compound; space group; case; theory; remark; net spin on the atom (in its Voronoi cell) [electrons]
4H-carborundum; -; magnesium substitutional on silicon neighboring a scandium substitutional on silicon, 4H polytype, charge -1, spin 1, on the hexagonal site of Si and the quasi-cubic site of Si, about C1 symmetry, nucleus: C with 3 Si at 1.82 to 1.84 Å and 1 Mg at 2.06 Å, 3.24 Å from the atom with the most spin; r2SCAN on HSE06 geometries; the ground state is unsure; 0.142
wurtzite GaN; P63mc; Cd on Ga's site next to In on Ga's site, charge +1, spin 1, about C1 symmetry, nucleus: Ga with 4 N at 1.93 to 1.94 Å, 3.89 Å from the atom with the most spin; DD-PBE0 on HSE06 geometries; -; -0.005
diamond cubic elemental silicon; -; boron substitutional neighboring a tellurium substitutional, charge 0, spin 1/2, about Cs symmetry, nucleus: Te with 1 B at 2.40 Å and 3 Si at 2.64 to 2.66 Å, part of the defect, 2.66 Å from the atom with the most spin; PBEsol on HSE06 geometries; "the cell is far too small for this state; sensitive to the k-mesh"; 0.022
sapphire (aluminium oxide); -; interstitial molybdenum atom, charge +1, spin 1/2, about Ci symmetry, nucleus: Al with 6 O at 1.84 to 1.98 Å, 3.69 Å from the atom with the most spin, mean of 2 alike; PBEsol on HSE06 geometries; -; 0.001
baddeleyite-type hafnium dioxide; -; rhodium substitutional on hafnium, charge -2, spin 1/2, about C1 symmetry, nucleus: Hf with 7 O at 1.98 to 2.25 Å, 3.25 Å from the atom with the most spin; DD-PBE0 on HSE06 geometries; -; 0.000
A-lanthanum(III) oxide; -; nickel substitutional on lanthanum, charge -1, spin 1, about C3v symmetry, nucleus: La with 7 O at 2.33 to 2.80 Å, 3.32 Å from the atom with the most spin, mean of 3 alike; DD-PBE0 on HSE06 geometries; -; 0.000
HfZrO4 (hafnium zirconate); No. 7; scandium substitutional on hafnium neighboring a strontium substitutional on hafnium, polar orthorhombic phase, Hf and Zr in alternate (001) planes, charge 0, spin 1/2, about C1 symmetry, nucleus: Sc with 7 O at 2.02 to 2.27 Å, part of the defect, 3.75 Å from the atom with the most spin; HSE; a lower, rearranged state exists; 0.000
monoclinic ZrO2; P21/c; C on O's site next to F on O's site, charge 0, spin 1/2, on the O site with 4 Zr at a mean 2.21 Å and the O site with 3 Zr at a mean 2.09 Å, about C1 symmetry, nucleus: F with 3 Zr at 2.12 to 2.35 Å, part of the defect, 2.64 Å from the atom with the most spin; r2SCAN on HSE06 geometries; this charge is never the stable one; 0.000